Compound; Space group; Case; Functional; Remark; Result; measured
Ag2GeTe3; Cc; -; MACE-MPA-0 (machine-learned potential); -; mean atomic volume 32.4 A^3/atom; -
HfSnSSe3; P3m1; -; TPSS; -; harmonic average of the effective mass of holes over crystal directions 0.275 m_e; -
WN2; P63/mmc; -; PET-OMat-S (machine-learned potential); -; lowest zone-centre optic mode frequency (negative when imaginary) 124.5 cm⁻¹; -
GeSi2O6; C222; +1.2% biaxial strain in the (100) plane; rigid-ion Morse (force field); -; "strain-induced change in total energy 2.576 meV per atom; average in-plane stress (σxx + σyy)/2 (tensile > 0) 2.316 GPa"; -
FeMoPBi; P3m1; shear strain of +3.38% between the [0001] and [1-100] directions; LDA; -; magnetic moment per atom 0.00 Bohr magnetons per atom; -
WReS4; P-6m2; at 2 GPa; LDA; -; DOS near EF (about ±0.2 eV) 0.559 states/eV per atom; -
Cu2ZnSnO4; P4mm; pressure: 3 GPa; PBE+D3(BJ); -; DOS near EF (about ±0.2 eV) 0.332 states/eV per atom; -
ScTi4TaGa8; C2/m; -1% [001] uniaxial strain; PBE; -; "lattice parameter a 8.485 Å; length of lattice vector b 6.564 Å; c lattice constant 8.421 Å; D_calc 7.014 g/cm3; average nearest-neighbour interatomic distance 2.638 Å; minimum first-shell distance around Ti 2.683 Å"; -
PdCuNiSn; F-43m; -; LDA; doubtful: it includes the strain energy of another functional's geometry; ΔEf -0.14 eV atom⁻¹; -
Al2PBi; R3m; -; PBEsol; -; ΔEf -0.11 eV atom⁻¹; -
PbSbAsO6; P312; -1.2% biaxial strain in the (0001) plane; LDA; -; "strain-induced change in total energy 3.972 meV per atom; average in-plane stress (σxx + σyy)/2 (tensile > 0) -3.810 GPa"; -
WSTe; P-3m1; -; PBE0; -; calculated electronic band gap 1.28 eV; -
rock-salt NaI; -; (110) biaxial strain, ε∥ = +2.4%, ε⊥ = 0; HSE06@PBE; -; calculated lowest direct bandgap 4.455 eV; unstrained NaI (Fm-3m): band gap = 5.96 eV (from Wannier series limit, n=1 and 2 lines, optical exciton series)
ordered In0.2Ga0.6Al0.2P0.2As0.8; Cm; -; r2SCAN; -; mean atomic volume 23.3 A^3/atom; -
pyrite-type TiO2; -; -; PBEsol; -; "D_calc 4.654 g/cm3; average nearest-neighbour interatomic distance 1.980 Å; lattice parameter a 4.849 Å; average distance from the Ti site to its 6 nearest neighbors 1.980 Å"; TiO2 (phase not stated): density = 4.23 g/cm³ (fully dense)
Ni3Sn2Sb2; C2/m; +3% uniaxial strain along [001], other dimensions held; r2SCAN; -; "DOS near EF (about ±0.2 eV) 0.415 states/eV per atom; strain-induced change in total energy 7.870 meV per atom; tension-positive uniaxial stress 4.365 GPa"; -
ZrCl4; P2/c; shear strain of +1.2% between the [001] and [010] directions; LDA; -; "strain-induced change in total energy 0.144 meV per atom; shear stress 0.152 GPa"; -
In2AuAlSb4; P-4m2; -; vdW-DF-cx; -; DOS near EF (about ±0.2 eV) 0.426 states/eV per atom; -
Ni2AsBr; P-6m2; pressure: 10 GPa; PBE; -; "DOS near EF (about ±0.2 eV) 0.634 states/eV per atom; average vF 3.571 10⁵ m/s"; -
H2HfTeO6; R-3; -; PET-MAD-S 1.6 (machine-learned potential); -; lowest zone-centre optic mode frequency (negative when imaginary) -1396 cm⁻¹; -
YLaCo2Si2; P4mm; at 6 GPa; r2SCAN; -; calculated electronic band gap 0.00 eV; -
Ba4Bi3; I-43d; -1.5% (111) biaxial strain; r2SCAN; -; "strain-induced change in total energy 2.964 meV per atom; average in-plane stress (σxx + σyy)/2 (tensile > 0) -0.664 GPa"; -
TaSbO5; I4mm; -; LDA; -; ΔEf -2.07 eV atom⁻¹; -
ordered SnS1.5Se0.5; Imm2; +2.4% [100] uniaxial strain; PBEsol; -; "strain-induced change in total energy 2.539 meV per atom; tension-positive uniaxial stress 1.522 GPa"; -